cubic MoCoSi (space group F-43m) by PET-OMat-S (machine-learned potential) → enthalpy of formation -0.2 eV/atom
trigonal ordered Al0.5Ga0.5P(11-20) surface (space group P3m1), slab thickness = 5.8 Å by PET-OMat-S (machine-learned potential) → surface energy σ 0.8 J m-2
monoclinic ordered MoSe1.5Te0.5 (space group Cm), 2D sheet, 2L by PBE+D3(BJ) → cleaving energy 0.6 J m-2
monoclinic Ti2N2O (space group Cc) by DFT (LDA) → harmonic mean of the directional hole effective masses 1.061 m_e
monoclinic NaOH(010) surface (space group P2_1/m), slab thickness = 6.7 Å by DFT-PBE (remark: doubtful: it includes the strain energy of another functional's geometry) → surface energy σ 0.4 J m-2
monoclinic AlIn3P2As2 (space group Pm) by DFT-PBEsol → mean In–neighbor distance (4 nearest neighbors) 2.588 Å, mean Al–neighbor distance (4 nearest neighbors) 2.422 Å
monoclinic ordered GaSe0.25S0.75 (space group Cm), 2D sheet, 3L by rev-vdW-DF2 (remark: doubtful) → IP 6.0 eV
stannite-type Cu2HgSiTe4, aluminum on the silicon site, substituted fraction x = 1/4 by revTPSS (remark: doubtful: it includes the strain energy of another functional's geometry) → energy of substitution -0.8 eV